Simulation summary

With DFT-LDA, we obtain for a (001) film of VW2 (about 13 Å thick ({110} on the underlying cubic axes), with Mo for the outermost W) a density of states within about 0.2 eV of the Fermi level of 0.716 states/eV per atom. Calculations on a (10-11)-oriented surface of mitrofanovite Pt3Te4 in R-3m (thickness t = 6.9 Å) with DFT (PBEsol) yield a density of states within about 0.2 eV of the Fermi level of 0.412 states/eV per atom. With DFT (PBEsol), we obtain for rock salt TiN a density of states within about 0.2 eV of the Fermi level of 0.402 states/eV per atom and a mean Fermi velocity of 7.327 10⁵ m/s. Calculations on the (11-20) surface of TaWC in P3m1 (7.7 Å film) with DFT (PBEsol) yield a density of states within about 0.2 eV of the Fermi level of 0.738 states/eV per atom. With DFT (PBEsol), we obtain for a (0001)-oriented surface of ε-Fe (thickness t = 3.8 Å) (remark: doubtful) a density of states within about 0.2 eV of the Fermi level of 1.931 states/eV per atom. Calculations on a film with its surfaces parallel to the (001) planes of intermetallic CoPtNi (~13 Å thick ({0001} of the parent hexagonal lattice)) with WC yield a density of states within about 0.2 eV of the Fermi level of 1.274 states/eV per atom, a spin polarisation near the Fermi level of -66.16 % and a largest spin moment on one atom of 1.943 μB. Calculations on L10 PdAu with DFT (PBEsol) (remark: doubtful) yield a density of states within about 0.2 eV of the Fermi level of 0.664 states/eV per atom. Calculations on the (11-20) surface of NiAs-type VP in P63/mmc (12.4 Å film) with r2SCAN meta-GGA yield a density of states within about 0.2 eV of the Fermi level of 0.820 states/eV per atom. Calculations on a 2D form of α-SnO (5 ML) with DFT-LDA yield a density of states within about 0.2 eV of the Fermi level of 0.035 states/eV per atom. Calculations on intermetallic Re3Ir in I4/mmm with DFT (PBEsol) yield a density of states within about 0.2 eV of the Fermi level of 0.739 states/eV per atom and a mean Fermi velocity of 5.745 10⁵ m/s. With r2SCAN meta-GGA, we obtain for a (110)-oriented surface of Ti2ZrCN2 in I4mm (thickness t = 4.4 Å) a density of states within about 0.2 eV of the Fermi level of 0.464 states/eV per atom. With r2SCAN+rVV10, we obtain for a (010)-oriented surface of scandium platinum silicide (Sc2Pt3Si2) in Pbam (thickness t = 13.0 Å) a density of states within about 0.2 eV of the Fermi level of 0.386 states/eV per atom. Calculations on CaGeSi in R3m with DFT (PBE) yield a density of states within about 0.2 eV of the Fermi level of 0.192 states/eV per atom, a mean Fermi velocity of 4.277 10⁵ m/s, a shear modulus (Hill average) of 42.52 GPa, a Young's modulus (Hill average) of 101.7 GPa, an elastic constant C11 of 115.4 GPa and an elastic constant C12 of 29.50 GPa. Calculations on ordered Si0.5Ge0.25Sn0.25 in Cm with DFT (PBEsol) yield a density of states within about 0.2 eV of the Fermi level of 0.341 states/eV per atom and a mean Fermi velocity of 9.117 10⁵ m/s. With r2SCAN meta-GGA, we obtain for a (100)-oriented surface of ordered W0.5Mo0.5N in Imm2 (thickness t = 4.3 Å) a density of states within about 0.2 eV of the Fermi level of 0.657 states/eV per atom. Calculations on the (100) surface of TiNbO4 in Cmmm (13.2 Å film) with DFT (PBEsol) yield a density of states within about 0.2 eV of the Fermi level of 0.475 states/eV per atom.